Within AM05+U, CuCoRhF6 [P312, No. 149] is found to have a direction-averaged hole mass m_h (harmonic mean) of 3.508 m0 and a largest local spin magnetic moment μ_spin of 2.785 Bohr magnetons.